First-principles data

Crystal; System; Functional; Result
gaseous Hf(NHtBu)(OMe)3; -; PBE0-D3(BJ); "Hf-N bond distance, center to ligand 2.037 Å; Hf-O bond distance, center to ligand 1.920 Å; partial charge on the central Hf from IAO population analysis 1.52 e; Bader charge of the central Hf atom 2.63 e"
(2×1)-reconstructed Si(100) surface with each dimer atom capped by one Br; "surface Si atom (bonded to 4 Si; 3.3 Å below the surface's top heavy atom; one of 8 alike)"; r²SCAN+rVV10; "minimum bond distance r_min(Si–Si) 2.35 Å; upper end of the Si–Si bond-length range 2.37 Å"